DFT results

1. ScGa$_2$PO$_7$ (Cm): SevenNet-0 (machine-learned potential) (remark: doubtful: the cell and its end members may not have kept one structure) energy relative to the composition-weighted average of Ga$_3$PO$_7$ and Sc$_3$PO$_7$ in their R3m forms -5.795 meV/atom